Within r²SCAN, Mn_Si in beta-zirconium monosilicide (1 in 12) is found to have a unit-cell edge length a of 3.774 Å, a cell length b of 9.992 Å, a lattice parameter c of 3.782 Å, a mean dopant–neighbour distance over the 9 closest atoms of 2.737 Å and a per-atom volume change ΔV/V0 of 1.192 %.

Within r²SCAN, orthorhombic Ni4Sc3Ge2Si2 (space group #71) is found to have a unit-cell edge length a of 3.831 Å, a cell length b of 6.484 Å and a lattice parameter c of 12.78 Å.

Ge_Si in half-Heusler AlLiSi (1 in 16) was studied in r²SCAN, where its unit-cell edge length a equals 5.921 Å, its mean dopant–neighbour distance over the 8 closest atoms equals 2.573 Å and its per-atom volume change ΔV/V0 equals 0.162 %.

Ge_S in cinnabar (mercury(II) sulfide) (1 in 12) was studied in r2SCAN+D3(BJ), where its unit-cell edge length a equals 4.165 Å, its lattice parameter c equals 9.502 Å, its mean dopant–neighbour distance over the 2 closest atoms equals 2.514 Å and its per-atom volume change ΔV/V0 equals 0.009 %.

Within r²SCAN, C_Cl in hexagonal Sn3La5Cl (space group #193) (1 in 4) is found to have a unit-cell edge length a of 9.588 Å, a lattice parameter c of 7.063 Å, a mean dopant–neighbour distance over the 8 closest atoms of 2.926 Å and a per-atom volume change ΔV/V0 of -0.049 %.

N substituting for C in Y2CS (space group P63/mmc) (1 in 8) was studied in r²SCAN, where its unit-cell edge length a equals 3.698 Å, its lattice parameter c equals 12.86 Å, its mean dopant–neighbour distance over the 6 closest atoms equals 2.522 Å and its per-atom volume change ΔV/V0 equals -1.049 %.

Within r²SCAN, Pt3Ni5 (space group C2/m) is found to have a unit-cell edge length a of 11.16 Å, a cell length b of 2.658 Å and a lattice parameter c of 8.760 Å.

Within r²SCAN, rhombohedral HfBi2SrO6 (space group #146) is found to have a unit-cell edge length a of 6.001 Å and a lattice parameter c of 15.04 Å.

Within r²SCAN, S substituting for O (5-fold site) in LaFeO3 (space group Imma) (16.7% S) is found to have a unit-cell edge length a of 5.705 Å, a cell length b of 8.466 Å, a lattice parameter c of 5.793 Å, a mean dopant–neighbour distance over the 2 closest atoms of 2.383 Å and a per-atom volume change ΔV/V0 of 14.48 %.

Within r²SCAN, Ni_Pd (site 4 of 4) in monoclinic Pd3Ta (space group #11) (1 in 24) is found to have a unit-cell edge length a of 4.847 Å, a cell length b of 5.482 Å, a lattice parameter c of 9.242 Å, a mean dopant–neighbour distance over the 12 closest atoms of 2.735 Å and a per-atom volume change ΔV/V0 of -0.772 %.

Ca4La (space group R-3m) was studied in r²SCAN, where its unit-cell edge length a equals 3.856 Å, its lattice parameter c equals 48.80 Å, its density equals 2.372 g/cm^3, its average distance from each atom to its closest neighbor equals 3.856 Å and its minimum interatomic distance equals 3.856 Å.

Within r²SCAN, Ca2LaTaO6 (space group Pc) is found to have a unit-cell edge length a of 5.661 Å, a cell length b of 5.901 Å and a lattice parameter c of 9.926 Å.

Co substituting for Pt (10-fold site) in YScPt2 (space group P21/m) (1 in 16) was studied in r²SCAN, where its unit-cell edge length a equals 5.715 Å, its cell length b equals 4.531 Å, its lattice parameter c equals 6.512 Å, its mean dopant–neighbour distance over the 10 closest atoms equals 2.872 Å and its per-atom volume change ΔV/V0 equals -1.039 %.

trigonal GaHgTeI (space group #156) was studied in HSE06+D3, where its unit-cell edge length a equals 4.149 Å, its lattice parameter c equals 9.122 Å, its density equals 6.409 g/cm^3, its average distance from each atom to its closest neighbor equals 2.670 Å and its average interlayer spacing equals 9.122 Å.

rhombohedral HfKS2 (space group #166) was studied in r²SCAN, where its unit-cell edge length a equals 3.699 Å, its lattice parameter c equals 22.16 Å, its density equals 5.346 g/cm^3, its average distance from each atom to its closest neighbor equals 2.714 Å and its mean separation ⟨d⟩ between hafnium and its 6 closest neighbors equals 2.590 Å.

Within r2SCAN+rVV10, Br substituting for Te (site 2 of 2) in WMoS2Te2 (space group P-3m1) (25% Br) is found to have a unit-cell edge length a of 3.302 Å, a lattice parameter c of 26.91 Å, a mean dopant–neighbour distance over the 3 closest atoms of 2.687 Å and a per-atom volume change ΔV/V0 of -1.782 %.